First-principles data

Formula; Space group; Case; Method; Remark; Result
tetragonal WZr4; #87; -; r2SCAN; -; volume 21.6 Å³ per atom
monoclinic Cs2S4SnTh; #10; -; PET-MAD-S 1.6 (machine-learned potential); -; volume 31.6 Å³ per atom
MoNi3Zn2; P4/mmm; -; PET-OMat-S (machine-learned potential); -; "second-order elastic constant C44 113.3 GPa; isotropic Poisson ratio (VRH) 0.310; polycrystalline P-wave velocity 5.471 km/s; aggregate shear-wave velocity VS 2.868 km/s; θD from elastic constants 412.7 K"
tetragonal CoFe7N2; #139; -; PBEsol; -; formation enthalpy -0.10 eV per atom
Y3CuSnS7; P63; +2% biaxial strain in the (0001) plane; HSE12s; -; theoretical Eg (direct) 2.851 eV
tetragonal Ba4Ge4MnZn3; #121; -; r2SCAN; -; frequency of the lowest Γ-point optical mode (negative values denote imaginary frequencies) 63.54 1/cm
BaSr2MgSi2O8; P-3m1; -; PBEsol; -; volume 13.0 Å³ per atom
ZnAl2Se3S; Cm; -; r2SCAN; -; "calculated density 3.989 g cm⁻³; mean distance to the closest neighbouring atom 2.346 Å; lattice parameter along the a axis 7.649 Å; cell parameter along the b axis 7.575 Å; lattice constant c 5.580 Å; interaxial angle β in the conventional cell 90.90 °"
CsCl-type ruthenium monosilicide; -; -3.6% uniaxial strain along [111], other dimensions held; HSE06; without LO-TO splitting; top zone-centre optical mode 326 1/cm
trigonal Al8La3Y; #156; -; PET-OMat-S (machine-learned potential); -; incompressibility 67 GPa
orthorhombic AgAuBa2La2Se2Te4; #38; -; HSE06; -; theoretical band-gap energy 1.45 eV
orthorhombic Al2B3N5; #44; -2% biaxial strain in the (001) plane; PBEsol; -; theoretical Eg (direct) 3.177 eV
orthorhombic Hg4SSeTe2; #38; -; r2SCAN; -; "lattice parameter along the a axis 4.475 Å; cell parameter along the b axis 8.970 Å; lattice constant c 12.57 Å; calculated density 7.690 g cm⁻³; mean distance to the closest neighbouring atom 2.678 Å; mean interatomic distance between mercury and its 4 nearest neighbouring atoms 2.739 Å"
tetragonal Cs5CuO2Te; #123; at 0.5 GPa; PBEsol; doubtful; "direction-averaged optical dielectric constant 3.930; zero-frequency electronic refractive index (directional average) 1.982"
rhombohedral BaPtZn2; #166; -; PBEsol; -; incompressibility 62 GPa
tetragonal AuCaZn3; #107; -; r2SCAN; without LO-TO splitting; top zone-centre optical mode 196 1/cm
Mo2CrMn3; R-3m; +1% biaxial strain in the (0001) plane; BLYP; -; "N(E) within ~0.2 eV of EF 1.535 states/eV per atom; energy difference ΔE with respect to the unstrained lattice 2.589 meV/atom; average in-plane stress (tensile positive) 3.494 GPa"
CdI2-type hafnium diselenide; -; -1% uniaxial strain along [0001]; rev-vdW-DF2; without LO-TO splitting; top zone-centre optical mode 215 1/cm
trigonal ScZn2; #164; -; HSE06; -; formation enthalpy -0.31 eV per atom
hexagonal SnTi; #194; -; SOGGA; doubtful: it relaxed to a cell whose proportions differ from the given one's by over 8%; formation enthalpy -0.17 eV per atom
rhombohedral AlB2BaGaO7; #146; +2.4% uniaxial strain along [11-20]; DD-RSH-CAM; -; theoretical band-gap energy 8.85 eV
Ba3In3Ge2SbO14; P321; -; optB86b-vdW; doubtful: it includes the strain energy of another functional's geometry; formation enthalpy -2.21 eV per atom
tetragonal O2Pb3Y6; #139; -; LDA; -; "second-order elastic constant C33 153.3 GPa; second-order elastic constant C44 37.44 GPa; isotropic Poisson ratio (VRH) 0.276; polycrystalline P-wave velocity 4.281 km/s; aggregate shear-wave velocity VS 2.380 km/s; θD from elastic constants 276.1 K"
trigonal Ca2F2S; #164; +4.5% shear strain between [0001] and [1-100]; r2SCAN; -; "mean distance to the closest neighbouring atom 2.429 Å; minimum first-shell distance around S 2.793 Å; longest center-to-vertex distance in the S coordination polyhedron 2.865 Å"